DFT results

Calculations on the (100) surface of Rh2Ir2Si3Sb (P21/c) with r2SCAN (remark: on (100), O next to Sb, H to Rh) yield a ΔE‡_diss from H2O(g) (r²SCAN) of 1.08 eV, a H2O dissociation barrier relative to the adsorbed molecule at the r2SCAN level of 1.26 eV, a transition-state (TS) energy for H2O splitting at the r2SCAN level of 1.08 eV and an E_ads(dissociated H2O, adjacent fragments, r2SCAN) of 0.14 eV.
Calculations on a (001)-oriented surface of GeIrMgRhRuSi (Pnma, orthorhombic) with r2SCAN (remark: on (001), with the saddle 0.11 eV below the gas) yield a ΔE‡_diss from H2O(g) (r²SCAN) of 0.00 eV.
Calculations on a (001)-oriented surface of Au3Co2Ta3 (P2/m, monoclinic) with r2SCAN (remark: on (001), next to Au) yield a ΔE‡_diss from H2O(g) (r²SCAN) of 1.47 eV, a H2O dissociation barrier relative to the adsorbed molecule at the r2SCAN level of 1.72 eV, a transition-state (TS) energy for H2O splitting at the r2SCAN level of 1.47 eV and an E_ads(dissociated H2O, adjacent fragments, r2SCAN) of 1.11 eV.
With r2SCAN, we obtain for a (001)-oriented surface of Au2Ir2Ti3 (I4/mmm, tetragonal) (remark: on (001), next to Au) a ΔE‡_diss from H2O(g) (r²SCAN) of 1.41 eV, a H2O dissociation barrier relative to the adsorbed molecule at the r2SCAN level of 1.64 eV, a transition-state (TS) energy for H2O splitting at the r2SCAN level of 1.41 eV and an E_ads(dissociated H2O, adjacent fragments, r2SCAN) of 1.05 eV.
With r2SCAN, we obtain for the (0001) surface of Zr9Au4C6 (R-3m) (remark: on (0001), next to Au) a ΔE‡_diss from H2O(g) (r²SCAN) of 1.23 eV, a H2O dissociation barrier relative to the adsorbed molecule at the r2SCAN level of 1.49 eV and a transition-state (TS) energy for H2O splitting at the r2SCAN level of 1.23 eV.
With r2SCAN, we obtain for the (001) surface of NbRh5P (P4/mmm) (remark: on (001), next to Rh) a ΔE‡_diss from H2O(g) (r²SCAN) of 0.32 eV, a H2O dissociation barrier relative to the adsorbed molecule at the r2SCAN level of 0.63 eV, a transition-state (TS) energy for H2O splitting at the r2SCAN level of 0.32 eV and an E_ads(dissociated H2O, adjacent fragments, r2SCAN) of -0.34 eV.
With r2SCAN, we obtain for a (110)-oriented surface of MoW7 (Im-3m, cubic) (remark: on the W3Mo side of (110), with the saddle 0.22 eV below the gas) a ΔE‡_diss from H2O(g) (r²SCAN) of 0.00 eV.
Calculations on the (001) surface of W7ReSi4 (P4/mmm) with r2SCAN (remark: on the second side of (001), with the saddle 0.53 eV below the gas) yield a ΔE‡_diss from H2O(g) (r²SCAN) of 0.00 eV.
With r2SCAN, we obtain for the (0001) surface of NbRh3Pd2 (P-3m1) (remark: on (0001), next to Pd) a ΔE‡_diss from H2O(g) (r²SCAN) of 0.91 eV, a H2O dissociation barrier relative to the adsorbed molecule at the r2SCAN level of 1.29 eV, a transition-state (TS) energy for H2O splitting at the r2SCAN level of 0.91 eV and an E_ads(dissociated H2O, adjacent fragments, r2SCAN) of 0.23 eV.
With r2SCAN, we obtain for a (110)-oriented surface of CsCl-type RuSi (Pm-3m, cubic) (remark: on (110), O next to Si, H to Ru) a ΔE‡_diss from H2O(g) (r²SCAN) of 0.63 eV, a H2O dissociation barrier relative to the adsorbed molecule at the r2SCAN level of 0.99 eV, a transition-state (TS) energy for H2O splitting at the r2SCAN level of 0.63 eV and an E_ads(dissociated H2O, adjacent fragments, r2SCAN) of -0.60 eV.
With r2SCAN, we obtain for a (0001)-oriented surface of FeMn2N3 (P63/mmc, hexagonal) (remark: on (0001), with the saddle 0.39 eV below the gas) a ΔE‡_diss from H2O(g) (r²SCAN) of 0.00 eV.
With r2SCAN, we obtain for a (100)-oriented surface of MgN4Zr3 (I4/mmm, tetragonal) (remark: on (100), with the saddle 0.53 eV below the gas) a ΔE‡_diss from H2O(g) (r²SCAN) of 0.00 eV.
With r2SCAN, we obtain for a (010)-oriented surface of Cu5Hf8Pb2 (Cmmm, orthorhombic) (remark: on (010), next to Pb) a ΔE‡_diss from H2O(g) (r²SCAN) of 1.91 eV, a H2O dissociation barrier relative to the adsorbed molecule at the r2SCAN level of 1.97 eV, a transition-state (TS) energy for H2O splitting at the r2SCAN level of 1.91 eV and an E_ads(dissociated H2O, adjacent fragments, r2SCAN) of 1.57 eV.
Calculations on a (010)-oriented surface of BCMoTa (Cmcm, orthorhombic) with r2SCAN (remark: on (010), with the saddle 0.34 eV below the gas) yield a ΔE‡_diss from H2O(g) (r²SCAN) of 0.00 eV.
Calculations on a (0001)-oriented surface of Au5C4Ta6 (R-3m, rhombohedral) with r2SCAN (remark: on (0001), next to Au) yield a ΔE‡_diss from H2O(g) (r²SCAN) of 1.37 eV, a H2O dissociation barrier relative to the adsorbed molecule at the r2SCAN level of 1.64 eV, a transition-state (TS) energy for H2O splitting at the r2SCAN level of 1.37 eV and an E_ads(dissociated H2O, adjacent fragments, r2SCAN) of 1.03 eV.
With r2SCAN, we obtain for a (101)-oriented surface of AlCuNi2Pt9Zn3 (Pmmm, orthorhombic) (remark: on the NiPt5ZnAl side of (101), with the saddle 0.17 eV below the gas) a ΔE‡_diss from H2O(g) (r²SCAN) of 0.00 eV.
Calculations on a (001)-oriented surface of S2Sc5Se6 (P21, monoclinic) with r2SCAN (remark: on (001), with the saddle 0.46 eV below the gas) yield a ΔE‡_diss from H2O(g) (r²SCAN) of 0.00 eV.
With r2SCAN, we obtain for a (101)-oriented surface of Cu3Ga4Se8 (P-4, tetragonal) (remark: on the Se side of (101), with the saddle 0.47 eV below the gas) a ΔE‡_diss from H2O(g) (r²SCAN) of 0.00 eV.
Calculations on the (130) surface of Ti4ZnN2 (Cmcm) with r2SCAN (remark: on (130), with the saddle 0.56 eV below the gas) yield a ΔE‡_diss from H2O(g) (r²SCAN) of 0.00 eV.
Calculations on a (01-12)-oriented surface of CoCuGa6Ni2 (P3m1, trigonal) with r2SCAN (remark: on the second side of (01−12), O next to Ga, H to Co) yield a ΔE‡_diss from H2O(g) (r²SCAN) of 0.13 eV, a H2O dissociation barrier relative to the adsorbed molecule at the r2SCAN level of 0.59 eV and a transition-state (TS) energy for H2O splitting at the r2SCAN level of 0.13 eV.
Calculations on a (0001)-oriented surface of B3GaHf3Pb2 (P321, trigonal) with r2SCAN (remark: on (0001), O next to Ga, H to Pb) yield a ΔE‡_diss from H2O(g) (r²SCAN) of 0.50 eV, a H2O dissociation barrier relative to the adsorbed molecule at the r2SCAN level of 0.97 eV, a transition-state (TS) energy for H2O splitting at the r2SCAN level of 0.5 eV and an E_ads(dissociated H2O, adjacent fragments, r2SCAN) of 0.05 eV.
With r2SCAN, we obtain for a (001)-oriented surface of Bi4LaOPbSe8 (Cm, monoclinic) (remark: on the first side of (001), with the saddle 0.44 eV below the gas) a ΔE‡_diss from H2O(g) (r²SCAN) of 0.00 eV.
With r2SCAN, we obtain for a (100)-oriented surface of filled skutterudite BaFe4Sb12 (remark: on the BaSb4 side of (100), O next to Ba, H to Ba and Sb) a ΔE‡_diss from H2O(g) (r²SCAN) of 0.36 eV, a H2O dissociation barrier relative to the adsorbed molecule at the r2SCAN level of 1.06 eV and a transition-state (TS) energy for H2O splitting at the r2SCAN level of 0.36 eV.
Calculations on a (010)-oriented surface of Cr7Nb5O24 (Cmm2, orthorhombic) with the study of a molecule's splitting in DFT (r2SCAN, on a path from the gas that only a learned potential relaxed) (remark: on the second side of (010)) yield a ΔE‡_diss from H2O(g) (r²SCAN) of 0.00 eV.
With r2SCAN, we obtain for a (10-10)-oriented surface of Br3Hf (P63/mcm, hexagonal) (remark: on (10−10), O next to Hf, H to Br) a ΔE‡_diss from H2O(g) (r²SCAN) of 0.82 eV, a H2O dissociation barrier relative to the adsorbed molecule at the r2SCAN level of 0.93 eV, a transition-state (TS) energy for H2O splitting at the r2SCAN level of 0.82 eV and an E_ads(dissociated H2O, adjacent fragments, r2SCAN) of -0.10 eV.
Calculations on a (10-10)-oriented surface of GaHf3N2 (P63/mmc, hexagonal) with r2SCAN (remark: on (10−10), with the saddle 0.63 eV below the gas) yield a ΔE‡_diss from H2O(g) (r²SCAN) of 0.00 eV.
With r2SCAN, we obtain for a (001)-oriented surface of BGeRh4 (Pnma, orthorhombic) (remark: on (001), next to Rh) a ΔE‡_diss from H2O(g) (r²SCAN) of 0.26 eV, a H2O dissociation barrier relative to the adsorbed molecule at the r2SCAN level of 0.89 eV, a transition-state (TS) energy for H2O splitting at the r2SCAN level of 0.26 eV and an E_ads(dissociated H2O, adjacent fragments, r2SCAN) of -0.93 eV.
With r2SCAN, we obtain for the (0001) surface of Ta2VAu2C2 (R-3m) (remark: on (0001), next to Au) a ΔE‡_diss from H2O(g) (r²SCAN) of 1.33 eV, a H2O dissociation barrier relative to the adsorbed molecule at the r2SCAN level of 1.62 eV, a transition-state (TS) energy for H2O splitting at the r2SCAN level of 1.33 eV and an E_ads(dissociated H2O, adjacent fragments, r2SCAN) of 0.86 eV.
With the study of a molecule's splitting in DFT (r2SCAN, on a path from the gas that only a learned potential relaxed), we obtain for a (001)-oriented surface of Ca2O2Sn (P4/nmm, tetragonal) (remark: on the CaO side of (001)) a ΔE‡_diss from H2O(g) (r²SCAN) of 0.00 eV.
Calculations on a (001)-oriented surface of MnN (P4, tetragonal) with r2SCAN (remark: on the second side of (001), with the saddle 0.28 eV below the gas) yield a ΔE‡_diss from H2O(g) (r²SCAN) of 0.00 eV.
With r2SCAN, we obtain for a (010)-oriented surface of BiHgNb5Ta (Cmcm, orthorhombic) (remark: on (010), O next to Hg, H to Hg and Nb) a ΔE‡_diss from H2O(g) (r²SCAN) of 1.74 eV, a H2O dissociation barrier relative to the adsorbed molecule at the r2SCAN level of 1.96 eV and a transition-state (TS) energy for H2O splitting at the r2SCAN level of 1.74 eV.
With r2SCAN, we obtain for the (201) surface of Ir6ZnAl5 (Cmmm) (remark: on (201), with the saddle 0.05 eV below the gas) a ΔE‡_diss from H2O(g) (r²SCAN) of 0.00 eV.